Calculated properties

Ge-substituted wurtzite Zn0.67Mg0.33O (cation-site fraction 4.17%) with compensating cation vacancies (cation-site fraction 4.17%), stress-free, Zn28Mg16Ge2O48 SQS supercell, one configuration; r2SCAN+rVV10; mean Born effective charge of oxygen at right angles to the c axis: -1.93 e; average Born effective charge of O along the c axis: -1.99 e